Simulation summary

[DFT-HSE06] monoclinic ZnGaInO4 (#10), W–Li complex (W_In–Li_Zn), long-range-ordered alloy: net spin magnetic moment ms at defect charge +2 = 0 μ_B, net spin magnetic moment ms at defect charge +1 = 1 μ_B, net spin magnetic moment ms at defect charge 0 = 2 μ_B
[r2SCAN+U] GdTi0.875Sc0.125O3 (#62), randomly mixed alloy: mean separation between nearest-neighbor titanium and oxygen atoms = 2.05 Å, mean separation between nearest-neighbor scandium and oxygen atoms = 2.09 Å
[DFT-r2SCAN] pseudowollastonite-type YSiO2N (#15), self-trapped hole (STH) (remark: By its imaginary polar vibration the perfect crystal would distort at 0 K, and these numbers are for the undistorted form): self-trapping energy = 0.83 eV, trap level above the valence band edge = 2.19 eV, strain energy of the distorted lattice = 1.36 eV, migration barrier = 0.47 eV
[r2SCAN+U] Ni1.5Co1.5V2O8 (#64), randomly mixed alloy: mixing enthalpy = 0.7 meV/atom, regular-solution coefficient of the mixing energy = 0.013 eV per shared site, net spin magnetization = 0.42 Bohr magnetons per atom, mass per unit volume = 4.77 g/cm^3, relative excess volume V^E/V_Vegard = 0.0 %
[r2SCAN+rVV10] tetragonal Hf5Ba6S16 (#139), (100) surface plane, outermost layer Hf5Ba6S16, subsurface Hf5Ba6S16: γ_surf = 0.68 J m-2
[DFT-HSE06] orthorhombic NbSr2Li3N4 (#58), (001) surface plane, outermost layer Li2SrN2, subsurface Li2Sr2Nb2N4, from the bulk band edges: IP = 3.39 eV
[DFT-HSE06] CoGeS (P21/c), (100) surface, ending in S over Co, from the bulk band edges: EA = 4.94 eV
[DFT-r2SCAN] TiNb5Ir2 (P-4m2), (001) surface, ending in half a plane of Ti over Nb2Ir: γ_surf = 2.71 J m-2
[r2SCAN with HSE06 band edges] monoclinic WZn2O4 (#15), substitutional Co impurity at the Zn site: unpaired-electron count n_unp at a net charge of +1 = 2, unpaired-electron count n_unp at a net charge of 0 = 3, unpaired-electron count n_unp at a net charge of -1 = 2
[r2SCAN+U] triclinic MgV4O10·4H2O (#2): computed Eg^dir = 1.93 eV
[r2SCAN with HSE06 band edges] Ba5V3O12F (P63/m), Mo on V's site: FWHM at 300 K of the luminescence from hole capture by a centre of charge 0 = 0.77 eV
[DFT-HSE06] CaZn2As2 (P-3m1), As on Zn's site (remark: further charges may be stable): (+/0) level relative to the valence band maximum = 1.28 eV, (+/0) level's depth below the conduction band minimum = 0.00 eV
[DFT-r2SCAN] tetragonal NbKF6 (#132), (110) surface plane, outermost layer F, subsurface 2 F: change in distance of the outermost F atoms from the slab midplane on relaxation = -0.07 Å
[r2SCAN with HSE06 band edges] orthorhombic AlInZnO4 (#63), antisite Zn on the In sublattice (remark: further charges may be stable): unpaired-electron count n_unp at a net charge of 0 = 1, unpaired-electron count n_unp at a net charge of -1 = 0.00
[DFT-r2SCAN] tetragonal Ba3GeO5 (#140), (100) surface plane, outermost layer Ba, subsurface 2 O: γ_surf = 0.77 J m-2
[DFT-HSE06] trigonal SbB2O4F (#145), (11-20) surface plane, outermost layer F, subsurface a half-occupied layer of O, B, BO, Sb, OF, SbB (out of SbB2), O, O, O (out of OF) and 2 O, from the bulk band edges: EA = 2.48 eV
[DFT-r2SCAN] AlAs, migration of the Si interstitial, q = 0 (remark: At the highest saddle the closed shell isn't the lowest electronic state; If the spin changes on the way, to 2 unpaired electrons, the barrier in r2SCAN could be as low as 0.52 eV): Em (3D) = 0.64 eV
[r2SCAN with HSE06 band edges] orthorhombic YNa2KSi6O15 (#74), substitutional Mg impurity at the Na site (remark: further charges may be stable): unpaired-electron count n_unp at a net charge of +1 = 0.00, unpaired-electron count n_unp at a net charge of 0 = 1
[r2SCAN+rVV10 with HSE06 band edges] MgCd3Te4 (P-43m), Mg vacancy (remark: further charges may be stable): spectral width of the emission at T = 300 K (e⁻ capture, initial q = -1) = 0.34 eV
[DFT-HSE06] tetragonal Bi2Ba4O (#107), (110) surface plane, outermost layer a half-occupied layer of Ba, subsurface Ba2Bi2O, from the bulk band edges: EA = 1.28 eV
[r2SCAN+rVV10] rock-salt SrTe (Fm-3m), (100) surface, ending in SrTe over SrTe: computed energy gap at the surface = 2.08 eV
[DFT-r2SCAN] monoclinic Cu7La8O19 (#15), neutral O monovacancy, Wyckoff position 8f (0.05, 0.47, 0.97), in the O-rich limit: defect formation energy = 2.15 eV
[DFT-r2SCAN] triclinic Ge7Si25 (#1), (001) surface plane, outermost layer Ge2Si2, subsurface 4 Si, from the bulk band edges: IP = 4.87 eV
[DFT-r2SCAN] cubic GaZrPd2 (#225), (111) surface plane, outermost layer Pd, subsurface Zr: work function = 4.23 eV
[DFT-r2SCAN] Li3AlH6 (R-3), (11-20) surface, ending in half a plane of Li over 2 H: γ_surf = 0.45 J m-2
[DFT-HSE06] monoclinic GeIrSe (#4), substitutional Cl impurity at the Se site, crystallographic site 2a located at 0.34, 0.26, 0.94: (+/0) level relative to the valence band maximum = 0.77 eV, (+/0) level's depth below the conduction band minimum = 0.58 eV, (0/-) level relative to the valence band maximum = 0.89 eV, (0/-) level's depth below the conduction band minimum = 0.46 eV
[r2SCAN with HSE06 band edges] A-type La2O3, substitutional W impurity at the La site (remark: further charges may be stable): unpaired-electron count n_unp at a net charge of +3 = 0.00, unpaired-electron count n_unp at a net charge of +2 = 1, unpaired-electron count n_unp at a net charge of 0 = 1, unpaired-electron count n_unp at a net charge of -1 = 2, unpaired-electron count n_unp at a net charge of -3 = 0.00
[DFT-r2SCAN] Ni0.492Cu0.508 (#225), randomly mixed alloy: mean magnitude of ms(Ni) inside atomic spheres = 0.51 μ_B
[DFT-HSE06] Y1.3Sc0.7Si2O7 (#12), randomly mixed alloy (remark: The cell didn't keep the structure that is given, since the atoms of one kind of site moved 0.11 Å together, so its values are those of a distorted form): computed energy gap = 6.55 eV
[DFT-r2SCAN] orthorhombic Sc3Se2S (#71), (011) surface plane, outermost layer a half-occupied layer of Sc, subsurface Se: change in distance of the outermost Sc atoms from the slab midplane on relaxation = -0.42 Å
[DFT-r2SCAN] tetragonal ordered Ta1.8Nb0.2O5 (#82), (100) surface plane, outermost layer a half-occupied layer of O, subsurface TaO: height of occupied surface states above the valence-band maximum (VBM) = 0.39 eV, scalar surface stress ½ Tr f (positive if tensile) = 2.0 N/m
[DFT-r2SCAN] Ti6C3N2 (C2/m), (001) surface, ending in half a plane of N over 3 Ti: work function = 4.50 eV